Simulation summary

1. amorphous Si3N4 with 4.3 NH2 and 4.3 NH per nm², reaction N-H* + butanal → N-(butanal·H)*, 1.16 nm² cell, gas at 10 Pa: transition-state theory on r2SCAN+rVV10 (remark: this method missed its lab check on sticking probabilities; includes a surface proton's move; its edge-sharing tetrahedra may be unusually reactive; one patch of a glass that a learned potential made; the product can fall back, so it assumes a further step that takes 1 s; the slab has a lower form; with estimated vibrations) log10 of the net rate per site in s⁻¹, ignoring competing reactions (150 °C) -13.4, log10 of the net rate per site in s⁻¹, ignoring competing reactions (250 °C) -13.7, log10 of the net rate per site in s⁻¹, ignoring competing reactions (350 °C) -13.8, log10 of the net rate per site in s⁻¹, ignoring competing reactions (450 °C) -13.9
2. a-Ta2O5 (4.7 OH/nm²), reaction Ru(tmm)(CO)3 → Ru(tmm)(CO)2* + CO (Ru(tmm)(CO)3 = tricarbonyl(trimethylenemethane)ruthenium) at a full inhibitor layer of aniline (bound by aniline + OH* → C6H6N* + H2O; 3.9 per nm²), 10 Pa gas pressure, 1.27 nm² cell: transition-state theory on HSE06-D3(BJ)//r2SCAN+rVV10 (remark: not checked against measurements; from a constrained structure, not a true saddle; one patch of a glass that a learned potential made; the final products' energy is unknown; the slab has a lower form; with estimated vibrations) log10 of the net rate per site in s⁻¹, ignoring competing reactions (150 °C) -44.6, log10 of the net rate per site in s⁻¹, ignoring competing reactions (250 °C) -36.3, log10 of the net rate per site in s⁻¹, ignoring competing reactions (350 °C) -30.6
3. pristine (100) surface of TiN, reaction [C5H4N]* + MoCl5 → Cl* + [C5H4N]MoCl4* at a full inhibitor layer of pyridine (bound by pyridine → C5H4N* + ½ H2; 4.5 per nm²), less one molecule per cell,, 10 Pa gas pressure, 1.78 nm² cell: transition-state theory on r2SCAN+rVV10 (remark: not checked against measurements; in the adsorbed product the ligand only bridges to the surface; other bonds change too; the product can fall back, so it assumes a further step that takes 1 s; with estimated vibrations) log10 of the net rate per site in s⁻¹, ignoring competing reactions (250 °C) -10.8, log10 of the net rate per site in s⁻¹, ignoring competing reactions (400 °C) -8.4, log10 of the net rate per site in s⁻¹, ignoring competing reactions (550 °C) -6.9
4. clean Ru(0001), reaction HfCpCl3 → Hf(C5H5)Cl2* + Cl* (HfCpCl3 = trichloro(cyclopentadienyl)hafnium) at a full inhibitor layer of aniline (bound by aniline → C6H6N* + ½ H2; 1.9 per nm²), less one molecule per cell,, 10 Pa gas pressure, 1.57 nm² cell: transition-state theory on optB88-vdW//r2SCAN+rVV10 (remark: not checked against measurements; an unconfirmed saddle; the product can fall back, so it assumes a further step that takes 1 s; with estimated vibrations) log10 of the net rate per site in s⁻¹, ignoring competing reactions (150 °C) 4.0, log10 of the net rate per site in s⁻¹, ignoring competing reactions (250 °C) 3.7, log10 of the net rate per site in s⁻¹, ignoring competing reactions (350 °C) 3.3
5. Cu2O(100) with 5.6 bridging OH/nm² (model of native copper oxide), reaction CoCp(CO)2 → Co(C5H5)(CO)* + CO (CoCp(CO)2 = dicarbonyl(cyclopentadienyl)cobalt), 10 Pa gas pressure, 1.43 nm² cell: transition-state theory on rev-vdW-DF2//r2SCAN+rVV10 (remark: this method missed its lab check on sticking probabilities; a structure isn't fully relaxed) log10 of the net rate per site in s⁻¹, ignoring competing reactions (150 °C) -11.0, log10 of the net rate per site in s⁻¹, ignoring competing reactions (250 °C) -8.5, log10 of the net rate per site in s⁻¹, ignoring competing reactions (350 °C) -6.9, log10 of the net rate per site in s⁻¹, ignoring competing reactions (450 °C) -5.9
6. (101)-oriented α-cristobalite SiO2 with surface Si–H species at an areal density of 4.9 nm⁻², reaction Ru(tmm)(CO)3 → Ru(tmm)(CO)2* + CO (Ru(tmm)(CO)3 = tricarbonyl(trimethylenemethane)ruthenium), 10 Pa gas pressure, 1.63 nm² cell: transition-state theory on optB88-vdW//r2SCAN+rVV10 (remark: r2SCAN+rVV10 missed its lab check on sticking probabilities; a higher saddle may lie on the way) log10 of the net rate per site in s⁻¹, ignoring competing reactions (150 °C) -14.7, log10 of the net rate per site in s⁻¹, ignoring competing reactions (250 °C) -11.7, log10 of the net rate per site in s⁻¹, ignoring competing reactions (350 °C) -9.7, log10 of the net rate per site in s⁻¹, ignoring competing reactions (450 °C) -8.2
7. a-Al2O3 (7.2 OH/nm²), reaction O-H* + GaCl3 → O-GaCl2* + HCl at a full inhibitor layer of (dimethylamino)trimethylsilane (bound by SiMe3(NMe2) + H* → SiC3H9* + C2H7N; 2.7 per nm²), 10 Pa gas pressure, 1.11 nm² cell: transition-state theory on optB88-vdW//r2SCAN+rVV10 (remark: not checked against measurements; one patch of a glass that a learned potential made; the slab has a lower form; with estimated vibrations) log10 of the net rate per site in s⁻¹, ignoring competing reactions (150 °C) -1.1, log10 of the net rate per site in s⁻¹, ignoring competing reactions (250 °C) 0.3, log10 of the net rate per site in s⁻¹, ignoring competing reactions (350 °C) 0.1
8. clean C54-TiSi2(001), reaction HfCl4 → HfCl3* + Cl* at a full inhibitor layer of acetylacetone (enol) (bound by Hacac → C5H7O2* + H*; 2.6 per nm²), 10 Pa gas pressure, 1.57 nm² cell: transition-state theory on r2SCAN+rVV10 (remark: not checked against measurements; an unconfirmed saddle; other bonds change too; the inhibitors move aside, over an unknown barrier; the product can fall back, so it assumes a further step that takes 1 s; the slab has a lower form; with estimated vibrations) log10 of the net rate per site in s⁻¹, ignoring competing reactions (150 °C) -14.5, log10 of the net rate per site in s⁻¹, ignoring competing reactions (250 °C) -14.3, log10 of the net rate per site in s⁻¹, ignoring competing reactions (350 °C) -14.2
9. a-HfO2 (6.7 OH/nm²), reaction O-H* + HfCp2Me2 → O-Hf(C5H5)Me2* + CpH (HfCp2Me2 = bis(cyclopentadienyl)dimethylhafnium) at a full inhibitor layer of butanethiol (bound by BuSH + OH* → C4H9S* + H2O; 3.3 per nm²), 10 Pa gas pressure, 1.19 nm² cell: transition-state theory on optB88-vdW//r2SCAN+rVV10 (remark: not checked against measurements; a surface atom is drawn up, over an unknown barrier; an unconfirmed saddle; one patch of a glass that a learned potential made; the separated products may be too high; with estimated vibrations) log10 of the net rate per site in s⁻¹, ignoring competing reactions (150 °C) -24.1, log10 of the net rate per site in s⁻¹, ignoring competing reactions (250 °C) -20.0, log10 of the net rate per site in s⁻¹, ignoring competing reactions (350 °C) -17.2
10. a-TiO2 (4.1 OH/nm²), reaction [C2H5O]* + HfCl4 → Cl* + [C2H5O]HfCl3 at a full inhibitor layer of ethanol (bound by EtOH + OH* → C2H5O* + H2O; 4.1 per nm²), less one molecule per cell,, 10 Pa gas pressure, 1.46 nm² cell: transition-state theory on r2SCAN+rVV10 (remark: not checked against measurements; a higher saddle may lie on the way; in the adsorbed product the ligand only bridges to the surface; no saddle was found; one patch of a glass that a learned potential made; the product can fall back, so it assumes a further step that takes 1 s; the products lie above the transition state; with estimated vibrations) log10 of the net rate per site in s⁻¹, ignoring competing reactions (150 °C) -2.5, log10 of the net rate per site in s⁻¹, ignoring competing reactions (250 °C) 0.4, log10 of the net rate per site in s⁻¹, ignoring competing reactions (350 °C) 3.3
11. clean Mo(110), reaction [C5H14NSi]* + Mo(NtBu)2(NMe2)2 → NMe2* + [C5H14NSi]Mo(NtBu)2(NMe2)* (Mo(NtBu)2(NMe2)2 = bis(tert-butylimido)bis(dimethylamido)molybdenum) at a full inhibitor layer of (dimethylamino)trimethylsilane (bound by SiMe3(NMe2) → SiC5H14N* + ½ H2; 2.0 per nm²), 10 Pa gas pressure, 1.54 nm² cell: transition-state theory on optB88-vdW//r2SCAN+rVV10 (remark: not checked against measurements; the product can fall back, so it assumes a further step that takes 1 s; with estimated vibrations) log10 of the net rate per site in s⁻¹, ignoring competing reactions (150 °C) -10.2, log10 of the net rate per site in s⁻¹, ignoring competing reactions (250 °C) -10.0, log10 of the net rate per site in s⁻¹, ignoring competing reactions (350 °C) -11.4
12. bare W(110), reaction HfCl4 → HfCl3* + Cl* at a full inhibitor layer of butyl(dimethylamino)dimethylsilane (bound by SiMe2(nBu)(NMe2) → SiC8H20N* + ½ H2; 2.0 per nm²), 1.48 nm² cell, gas at 10 Pa: transition-state theory on r2SCAN+rVV10 (remark: not checked against measurements; from a constrained structure, not a true saddle; the inhibitors move aside, over an unknown barrier; the product can fall back, so it assumes a further step that takes 1 s; the top may be a constrained point on the way into the layer; with estimated vibrations) log10 of the net rate per site in s⁻¹, ignoring competing reactions (150 °C) 4.2, log10 of the net rate per site in s⁻¹, ignoring competing reactions (250 °C) 2.3, log10 of the net rate per site in s⁻¹, ignoring competing reactions (350 °C) -0.3
13. bare Cu(111), reaction Hf(NEtMe)4 → C12H31HfN4* + H* (by C-H scission; Hf(NEtMe)4 = tetrakis(ethylmethylamido)hafnium), 1.48 nm² cell, gas at 10 Pa: transition-state theory on rev-vdW-DF2//r2SCAN+rVV10 (remark: this method missed its lab check on sticking probabilities; assumes that the H is carried off; with estimated vibrations) log10 of the net rate per site in s⁻¹, ignoring competing reactions (150 °C) 4.1, log10 of the net rate per site in s⁻¹, ignoring competing reactions (250 °C) 3.6, log10 of the net rate per site in s⁻¹, ignoring competing reactions (350 °C) 2.6, log10 of the net rate per site in s⁻¹, ignoring competing reactions (450 °C) 1.7
14. AlN(0001), with NH2 on three in four of the top Al atoms and NH3 on the rest, carrying the product of Ru(tmm)(CO)3 → Ru(tmm)(CO)2* + CO, reaction Ru(tmm)(CO)2* + H2 → Ru(tmm)(CO)2(H2) (which leaves the surface), 10 Pa gas pressure, 1.00 nm² cell: transition-state theory on rev-vdW-DF2//r2SCAN+rVV10 (remark: not checked against measurements; the polar slab has an unscreened field; the precursor's own reaction is doubtful) log10 of the net rate per site in s⁻¹, ignoring competing reactions (150 °C) -4.2, log10 of the net rate per site in s⁻¹, ignoring competing reactions (250 °C) -2.5, log10 of the net rate per site in s⁻¹, ignoring competing reactions (350 °C) -1.4, log10 of the net rate per site in s⁻¹, ignoring competing reactions (450 °C) -0.5